DFT results

According to r2SCAN+U, monoclinic VInO₃ (space group No. 9) has a formation energy per atom of -2.18 eV/atom.

At the r2SCAN+rVV10 level, orthorhombic scandium(III) sulfide (space group No. 60) shows a formation energy per atom of -2.14 eV/atom. Measurements on Sc2S3 (Fddd) find a formation enthalpy of -1171.5 kJ/mol (298 K).

According to r2SCAN meta-GGA, rhombohedral Sn₂LiNa (space group No. 166) has a formation energy per atom of -0.24 eV/atom.

At the r2SCAN meta-GGA level, AuGaZrO4 (space group Cm) shows a formation energy per atom of -2.23 eV/atom.

According to r2SCAN meta-GGA, trigonal Mo₃Zn₈O₁₄ (space group No. 143) (non-spin-polarized) has a formation energy per atom of -1.75 eV/atom.

At the r2SCAN meta-GGA level, RbKBa5MgFe4W2O19 (space group P63mc) shows a formation energy per atom of -2.51 eV/atom.

According to r2SCAN+rVV10, monoclinic SnCu₂PS₄F (space group No. 3) has a formation energy per atom of -0.68 eV/atom.

At the r2SCAN meta-GGA level, cubic Sn₁₂Fe₄Ca₃Sr (space group No. 223) shows a formation energy per atom of -0.20 eV/atom.

According to r2SCAN meta-GGA, tetragonal GaZrSi₂ (space group No. 139) has a formation energy per atom of -0.27 eV/atom.

At the r2SCAN meta-GGA level, tetragonal Al₃Cr (space group No. 139) shows a formation energy per atom of -0.20 eV/atom. Measurements on Al3Cr (phase not stated) find a formation enthalpy of -12 kcal/mol (298 K).

According to r2SCAN+rVV10, monoclinic HfYLaSe₅ (space group No. 14) has a formation energy per atom of -1.99 eV/atom.

At the r2SCAN+U level, Ti3V2O8 (space group P42/nnm) shows a formation energy per atom of -2.87 eV/atom.

According to r2SCAN+U, Ge3MoO6 (space group Ia-3) has a formation energy per atom of -1.62 eV/atom.

At the r2SCAN+rVV10 level, monoclinic Sn₂SiO₆ (space group No. 4) shows a formation energy per atom of -2.25 eV/atom.

According to r2SCAN meta-GGA, orthorhombic Sr₅GeP₂ (space group No. 63) (non-spin-polarized) has a formation energy per atom of -1.00 eV/atom.

According to r2SCAN meta-GGA, Mn2Co5Sn (space group Amm2) has a formation energy per atom of -0.07 eV/atom.